WH2Cp2 adsorbed on W(110) by detailed balance with unit sticking on r2SCAN+rVV10//rev-vdW-DF2 (remark: the same calculation in rev-vdW-DF2 missed its lab check on binding energies; some starts fell apart, so it may be short-lived) → log10 k_des(200 °C) in s⁻¹ -41.6, log10 k_des(300 °C) in s⁻¹ -31.2, log10 k_des(400 °C) in s⁻¹ -24.0